Simulation summary

Sr2RuSnO6 (P4/mmm, No. 123)
functional: LDA
volume per atom: 12.3 Å3/atom

Sn3GeO8 (Pmmm, No. 47), +1.5% shear, axes [001] and [010]
functional: PBE0@PBE
theoretical lowest direct band-gap energy E_dir: 2.845 eV

GeSi5N8 (Pm), -1% biaxial strain in the (001) plane
functional: GFN1-xTB (tight binding)
volume per atom: 11.4 Å3/atom

LiSn2As2 (R-3m)
functional: PET-MAD-S 1.6 (machine-learned potential)
enthalpy of formation: -0.27 eV atom⁻¹